Calculated properties

HfTiS₂Se₂ (space group P-3m1), -1% biaxial strain parallel to (0001)
functional: r2SCAN+D3(BJ)
V/N: 21.6 A^3/atom